- Sc3CoRh2Pt6 in C2/m: HSE (remark: doubtful) energy of mixing from ScRhPt2 and ScCoPt2 in the P4/mmm structure -27.43 meV/atom